Simulation summary

* hexagonal LiBH4 (P63mc): DFT-r2SCAN density-of-states mass of conduction electrons 3.8 m₀, conduction band effective density of states Nc at 300 K 1.9e+20 cm^-3, energy offset of the second conduction band from the first 0.26 eV, hole effective mass 2.3 m₀, hole density-of-states effective mass 9.3 m₀, VB effective density of states at 300 K 7.2e+20 cm^-3
* Li2Ca3NpO6 (C2/m): DFT-r2SCAN nearest-neighbour Np–O distance 2.24 Å, nearest-neighbour Ca–O distance 2.33 Å, nearest-neighbour Li–O distance 2.34 Å
* cadmium ruthenium fluoride (Cd2RuF8) (C2/m): DFT-HSE06 calculated electronic band gap 2.6 eV
* BaCuO2Br (Cmcm): DFT-r2SCAN Vzz at the Ba nucleus -2.61 ×10²¹ V/m², EFG asymmetry parameter η at the Ba site 0.50, magnitude of the Ba quadrupole coupling constant 14.9 MHz, highest nuclear quadrupole resonance frequency of barium 7.75 MHz, Vzz at the Cu nucleus -13.5 ×10²¹ V/m², EFG asymmetry parameter η at the Cu site 0.13
* vanadium tungsten silicide (V3W3Si2) (R32): DFT-r2SCAN average Bader charge of V 0.85 e, average Bader charge of W -0.29 e, average Bader charge of Si -0.85 e
* calcium hafnium sulfide (CaHf4S8) (R-3m): DFT-HSE06 calculated electronic band gap 0.0 eV
* zirconium rhodium silicide (Zr3Rh7Si4) (C2/m): DFT-r2SCAN ρλ figure of merit along the worst transport axis 29.4 ×10⁻¹⁶ Ω m²
* sodium calcium mercury fluoride (Na2CaHgF6) (R3): r2SCAN shifted to the HSE06 gap direct absorption onset at α = 1 μm⁻¹ 5.48 eV, calculated absorption edge offset above Eg 0.36 eV, direct absorption onset at α = 10 μm⁻¹ 6.29 eV, optical absorption coefficient for vertical transitions at a wavelength of 589 nm 0.00 per μm, maximum theoretical PV efficiency for a 0.5-micrometer-thick absorber (direct absorption only) 0.0 %